trigonal RbGaSbH [P3m1], Te-on-Sb substitution (Te_Sb), substituted fraction x = 1/9 by DFT-HSE06 -> calculated max. energy gap near EF 1.157 eV, calculated occupied-unoccupied gap 0.000 eV
6R-TaS2, I-on-S substitution (I_S) (site 1 of 4), 2.78% I substitution by vdW-DF-C09 (remark: doubtful: the cells may differ in a second way, such as a distortion that only some of them made, so their differences needn't come from the stated change) -> average DOS within approximately ±0.4 eV of the Fermi level 0.466 states/eV per atom
cubic ScHfPtPd [F-43m], neutral antisite Pt on the Hf sublattice (Pt_Hf), supercell of 32 atoms by optB86b-vdW -> average DOS within approximately ±0.4 eV of the Fermi level 0.653 states/eV per atom
(100) tetragonal Hg2SnSiAs4 surface [I-4], film thickness 9.0 Å by HISS -> calculated band gap 1.2 eV